When niobium arsenide (Nb3As) in P42/n is calculated with r2SCAN+rVV10, the calculated band gap E_g is 0.00 eV. In the lab, it shows a band gap of 0 eV (Ti3P type, a metal, no gap).
We ran G0W0 with spin-orbit coupling on MgCd2Te3 in Cc and found that its calculated band gap E_g is 2.26 eV.
When Cs4RhO5 in P21/m is calculated with HSE06, the calculated band gap E_g is 1.30 eV.
When hafnium titanium gallium antimonide (Hf3Ti7Ga3Sb3) in P-62m is calculated with r2SCAN+rVV10, the calculated band gap E_g is 0.00 eV.
When alpha-disodium molybdate is calculated with HSE06, the calculated band gap E_g is 5.98 eV. As measured, it has an optical gap of 4.57 eV (absorption edge from [F(R)hv]^2 plot, UV-Vis diffuse reflectance).
We ran HSE06 on Pb3Fe2Te2O12 in Cc and found that its calculated band gap E_g is 3.27 eV.
We ran r2SCAN on BaAgTl3 intermetallic in I4mm and found that its calculated band gap E_g is 0.00 eV.
We ran HSE06 on CaMg15B144N16 in R3m and found that its calculated band gap E_g is 2.22 eV.
We ran r2SCANh on Bi3ScTa12O36 in Cm and found that its calculated band gap E_g is 4.26 eV.
When SrSnO3 (strontium tin oxide) in P63/mmc is calculated with HSE06, the calculated band gap E_g is 2.90 eV. Experiment gives SrSnO3 (orthorhombic, Pnma) an optical gap of 3.88 eV (powder, UV-Vis reflectance).
When AgGaTeSe in Cc is calculated with HSE06, the calculated band gap E_g is 1.28 eV.
We ran HSE06 on CsSbSe2 in P21/c and found that its calculated band gap E_g is 1.92 eV.
We ran G0W0 with spin-orbit coupling on Sr8Sb5Cl in I-4 and found that its calculated band gap E_g is 1.73 eV.
When scandium indium selenide (ScInSe2) in R-3m is calculated with HSEsol, the calculated band gap E_g is 0.36 eV.
When Hf10In3Sb3 in P-62m is calculated with r2SCAN, the calculated band gap E_g is 0.00 eV.
When LiAlTe2 (lithium aluminum ditelluride) in I-42d is calculated with G0W0 with spin-orbit coupling, the calculated band gap E_g is 3.52 eV.
We ran HSE06 on Zn2GeSe4 in I-42m and found that its calculated band gap E_g is 2.52 eV.
When BaGeO3 in P212121 is calculated with HSE06, the calculated band gap E_g is 5.54 eV.
We ran DD-r2SCANH with spin-orbit coupling on orthorhombic aluminium molybdate and found that its calculated band gap E_g is 7.04 eV.
We ran r2SCAN+rVV10 on sodium tin selenide (Na6Sn2Se7) in C2/c and found that its calculated band gap E_g is 1.94 eV.
When La24In7SbO48 in Cm is calculated with HSEsol, the calculated band gap E_g is 3.19 eV.
When CaCN2 (calcium carbodiimide) in R-3m is calculated with HSE06, the calculated band gap E_g is 4.77 eV.
When AlAsSe3 in Cmc21 is calculated with r2SCAN+rVV10, the calculated band gap E_g is 1.38 eV.
We ran HSE06 on gallium aluminum phosphide (Ga3AlP4) in I-42m and found that its calculated band gap E_g is 2.28 eV.
We ran r2SCAN on Bi25AlO40 in P23 (no spin) and found that its calculated band gap E_g is 1.36 eV.
We ran DD-RSH-CAM with spin-orbit coupling on magnesium zinc selenide (Mg3ZnSe4) in P-43m and found that its calculated band gap E_g is 3.93 eV.
When scandium rhodium phosphide (Sc2Rh5P2) in P4/mmm is calculated with r2SCAN, the calculated band gap E_g is 0.00 eV.
When (NS2)(AsF6) (dithionitronium hexafluoroarsenate) in C2/m is calculated with HSE06, the calculated band gap E_g is 3.34 eV.
We ran r2SCAN on silver niobium selenide (AgNb2Se4) in Pnma and found that its calculated band gap E_g is 0.00 eV.
We ran HSE06 on cesium thallium iodide (Cs4TlI5) in I4 and found that its calculated band gap E_g is 4.30 eV.
We ran HSE06 on cadmium metagermanate ilmenite in R-3 and found that its calculated band gap E_g is 3.33 eV.
We ran r2SCAN on LaNi2Ga5 in Immm and found that its calculated band gap E_g is 0.00 eV.